Calculated properties

With GGA-PBE, we obtain for HgZn2Sn (F-43m) (at 2 GPa) (remark: doubtful) a density of states within about 0.2 eV of the Fermi level of 0.362 states/eV per atom.